Computed values

| Compound | Space group | measured | Method | Remark | ΔHf [eV per atom] |
|---|---|---|---|---|---|
| VWC | Pmn21 | - | PET-OMAD-S (machine-learned potential) | - | -0.36 |
| SnO2 | I-42d | SnO2 (rutile, P42/mnm): formation enthalpy = -138.8 kcal/mol | DFT (PBE) | doubtful: it includes the strain energy of another functional's geometry | -1.24 |
| Ga2AlPSb2 | I-4m2, No. 119 | - | PET-OMat-S (machine-learned potential) | - | -0.18 |
| BaGaGeH | P3m1, No. 156 | - | DFT (PBEsol) | - | -0.56 |
| ZnAl2Se4 | I-4 | - | PET-OMAD-S (machine-learned potential) | - | -0.79 |
| ordered AlP0.75As0.25 | R3m, No. 160 | - | DFT (PBE) | - | -0.62 |
| TiNbCN | I41md | - | DFT-LDA | - | -1.28 |
| BaAlSi | P-6m2, No. 187 | - | r2SCAN meta-GGA | - | -0.47 |